According to DFT (r2SCAN), dissolved Pt in RhSi (Pnma) (rich limits set by the pure elements or spontaneous vacancies, ignoring other compounds) (remark: this method missed its lab check) has an equilibrium Ea for Rh-vacancy-assisted diffusion from the ground-state site, Rh-rich of 5.85 eV and an activation energy for Rh-vacancy-mediated diffusion at equilibrium under Si-rich conditions, referenced to the most stable site of 4.16 eV.
According to DFT (r2SCAN), dissolved In in RhAl (Pm-3m) (rich limits set by the pure elements or spontaneous vacancies, ignoring other compounds) (remark: this method missed its lab check; may not be converged with the cell's size; this route is in doubt) has an equilibrium Ea for Rh-vacancy-assisted diffusion from the ground-state site, Rh-rich of 9.52 eV and an activation energy for Rh-vacancy-mediated diffusion at equilibrium under Al-rich conditions, referenced to the most stable site of 4.17 eV.